DFT results

| formula | space group | method | result | measured |
|---|---|---|---|---|
| WSBr4 | I4, no. 79 | r²SCAN+rVV10 | density 4.87 g/cm3; energy above the convex hull of competing phases 26 meV per atom; cohesive energy 3.45 eV per atom | WSBr4 (P21/c): density 5.06 g/cm³ (single crystal, X-ray density, X-ray diffraction) |
| Y2Nb3Ge4 | P21/c | r2SCAN | density 7.31 g/cm3; energy above the convex hull of competing phases 10 meV per atom; cohesive energy 5.59 eV per atom; total DOS at the Fermi energy 0.47 per eV per atom | - |
| LiInBi | F-43m, no. 216 | r2SCAN | density 7.34 g/cm3; cohesive energy 2.32 eV per atom; total DOS at the Fermi energy 0.275 per eV per atom | - |
| Y2CdZn2Si | P3m1 | r2SCAN | density 5.95 g/cm3; cohesive energy 3.31 eV per atom; total DOS at the Fermi energy 0.161 per eV per atom | - |
| NaBiF4 | I4_1/a, no. 88 | r2SCAN | density 5.99 g/cm3; energy above the convex hull of competing phases 14 meV per atom; cohesive energy 3.89 eV per atom | - |
| Ba2N | R-3m | r2SCAN | density 4.49 g/cm3; cohesive energy 3.54 eV per atom; total DOS at the Fermi energy 0.59 per eV per atom | - |
| NaLiBe2F6 | P4_32_12, no. 96 | r2SCAN | density 2.46 g/cm3; energy above the convex hull of competing phases 34 meV per atom; cohesive energy 4.89 eV per atom | - |
| LuSe3 | Cmcm, no. 63 | r²SCAN+rVV10 | density 6.84 g/cm3; energy above the convex hull of competing phases 137 meV per atom; cohesive energy 4.35 eV per atom; total DOS at the Fermi energy 0.41 per eV per atom | - |
| Ti7C | P3m1, no. 156 | r2SCAN | density 4.53 g/cm3; energy above the convex hull of competing phases 44 meV per atom; cohesive energy 5.29 eV per atom; total DOS at the Fermi energy 0.80 per eV per atom | - |
| CsKLi12S7 | P-6, no. 174 | r2SCAN | density 2.23 g/cm3; energy above the convex hull of competing phases 44 meV per atom; cohesive energy 3.40 eV per atom | - |
| CaIrH3 | Pm-3m, no. 221 | r2SCAN | density 8.00 g/cm3; energy above the convex hull of competing phases 85 meV per atom; cohesive energy 3.80 eV per atom; total DOS at the Fermi energy 0.15 per eV per atom | - |
| CsCuZnS2 | I-4m2, no. 119 | r²SCAN+rVV10 | density 4.95 g/cm3; energy above the convex hull of competing phases 13 meV per atom; cohesive energy 3.49 eV per atom | CsCuZnS2 (tetragonal, I4/mmm): density 4.78 g/cm³ (X-ray density) |